Formula & Symmetry & Case & Method & Result & measured \\
\hline
SrCu₂O₃ & Pmmn, orthorhombic & ε_[001] = -2%, uniaxial & DFT-PBEsol & cell length a 3.925 Å; b-axis lattice constant 11.46 Å; unit-cell parameter c 3.430 Å; density 5.654 g/cm3; mean NN distance 2.005 Å; minimum first-shell coordination distance d_min of Cu 1.884 Å & - \\
Li₃TaNb₂Co₃Al₃ & Imm2, orthorhombic & Imm2 ordering, 100% unlike pairs & DFT-r2SCAN & cell length a 4.180 Å; b-axis lattice constant 12.54 Å; unit-cell parameter c 5.913 Å; density 6.912 g/cm3; mean NN distance 2.553 Å & - \\
Sr3Bi2O4Te2 & R-3m & - & rVV10 & cell length a 3.879 Å; unit-cell parameter c 56.80 Å; density 6.732 g/cm3; mean NN distance 2.721 Å & - \\
NaLiInGaS₄ & I4̄, tetragonal & - & DFT-PBEsol & cell length a 5.964 Å; unit-cell parameter c 10.47 Å; density 3.055 g/cm3; mean NN distance 2.397 Å & - \\
D024 TiPt₃ & P6₃/mmc, hexagonal & ε_biax = -1% in the (0001) plane & DFT-r2SCAN & cell length a 5.500 Å; unit-cell parameter c 9.120 Å; density 17.60 g/cm3; mean NN distance 2.749 Å; minimum first-shell coordination distance d_min of Pt 2.746 Å; longest Pt–neighbour distance in the first coordination sphere 2.780 Å & unstrained TiPt3 (D0_24, P63/mmc): a = 5.52, c = 9.019 Å \\
ScTaCoSi2 & C2/m & at 2 GPa & DFT-r2SCAN & cell length a 9.468 Å; b-axis lattice constant 3.862 Å; unit-cell parameter c 9.070 Å; density 7.790 g/cm3; mean NN distance 2.394 Å; minimum first-shell coordination distance d_min of Co 2.210 Å & - \\
AgIn₈ & I4/mmm, tetragonal & - & DFT-r2SCAN & cell length a 9.926 Å; unit-cell parameter c 4.561 Å; density 7.586 g/cm3; mean NN distance 3.202 Å; minimum first-shell coordination distance d_min of In 3.171 Å; longest In–neighbour distance in the first coordination sphere 3.438 Å & - \\
Re₂MoTe₆ & C2/m, monoclinic & pressure: 6 GPa & r2SCAN+rVV10 & cell length a 16.69 Å; b-axis lattice constant 3.353 Å; unit-cell parameter c 7.787 Å; density 10.10 g/cm3; mean NN distance 2.641 Å; minimum first-shell coordination distance d_min of Mo 2.719 Å & - \\
Ti₃Sn & Pmmn, orthorhombic & ε_[001] = +1%, uniaxial & DFT-r2SCAN & cell length a 4.745 Å; b-axis lattice constant 5.696 Å; unit-cell parameter c 5.318 Å; density 6.061 g/cm3; mean NN distance 2.835 Å; minimum first-shell coordination distance d_min of Sn 2.849 Å & unstrained Ti3Sn (P63/mmc): density = 6 g/cm³ \\
MoRuCo & P63/mmc & +0.75% uniaxial strain along [1-100] & DFT-r2SCAN & cell length a 4.174 Å; unit-cell parameter c 5.221 Å; density 10.84 g/cm3; mean NN distance 2.469 Å; minimum first-shell coordination distance d_min of Ru 2.611 Å; longest Ru–neighbour distance in the first coordination sphere 2.748 Å & - \\
NbCo4B2 & Cmmm & no spin & DFT-PBEsol & cell length a 3.356 Å; b-axis lattice constant 11.89 Å; unit-cell parameter c 3.358 Å; density 8.681 g/cm3; mean NN distance 2.054 Å & - \\
Ti₃MoCo₃Al & P6̄m2, hexagonal & - & DFT-r2SCAN & cell length a 5.711 Å; unit-cell parameter c 3.878 Å; density 6.720 g/cm3; mean NN distance 2.530 Å & - \\
MnNi5Cu2 & I4/mmm & at 4 GPa & DFT-PBEsol & cell length a 3.503 Å; unit-cell parameter c 13.79 Å; density 9.331 g/cm3; mean NN distance 2.448 Å; minimum first-shell coordination distance d_min of Ni 2.442 Å; longest Ni–neighbour distance in the first coordination sphere 2.479 Å & - \\
In2FeCo9N3 & P-3m1 & - & DFT-r2SCAN & cell length a 5.368 Å; unit-cell parameter c 6.545 Å; density 8.722 g/cm3; mean NN distance 2.047 Å & - \\
LaCuGe & P6₃/mmc, hexagonal & - & DFT-r2SCAN & cell length a 4.306 Å; unit-cell parameter c 8.220 Å; density 6.922 g/cm3; mean NN distance 2.732 Å & - \\
ZrAl3-type Pd₃In & I4/mmm, tetragonal & ε_biax = -0.5% in the (001) plane & DFT-r2SCAN & cell length a 4.069 Å; unit-cell parameter c 15.48 Å; density 11.26 g/cm3; mean NN distance 2.800 Å; minimum first-shell coordination distance d_min of Pd 2.795 Å; longest Pd–neighbour distance in the first coordination sphere 2.877 Å & - \\